[r2SCAN+rVV10] orthorhombic Sc6Te2Se (space group Pnma): shear elastic modulus = 47 GPa, Young's modulus = 117 GPa
[r2SCAN] rhombohedral Y2Hf2N3 (space group R-3m): shear elastic modulus = 75 GPa, Young's modulus = 193 GPa
[r2SCAN] monoclinic Ce2Zn (space group C2/c): shear elastic modulus = 24 GPa, Young's modulus = 63 GPa
[r2SCAN+rVV10] tetragonal LaSnO (space group P4/nmm): shear elastic modulus = 30 GPa, Young's modulus = 79 GPa